Na3Ca2NbO6 (Fddd, No. 70) by HSE06 => calculated least direct gap 5.38 eV, calculated band gap with spin-orbit coupling 5.32 eV
LiCmTe2 (R-3m, No. 166) by r²SCAN+rVV10 => calculated least direct gap 1.58 eV